| Crystal | Symmetry | Case | Method | Result |
|---|---|---|---|---|
| ditantalum silicide | #140 | Pd at the Ta position, 1/16 substitution | SevenNet-0 (machine-learned potential) | ΔE_sub 0.50 eV |
| GaAuAg2F6 | #12 | (010) facet, thickness t = 4.3 Å | SevenNet-l3i5 (machine-learned potential) | E_surf 0.27 J/m2 |
| B2 AlIr | #221 | Mg at the Al position, 1/16 substitution | hybrid DFT (HSE06) | N(E) within ~0.4 eV of EF 0.111 states/eV per atom |
| Rh8La3Sr | #160 | neutral Rh vacancy (site 1 of 4), pure-element reservoirs, 36-atom supercell | DFT-PBEsol | E_form 1.75 eV |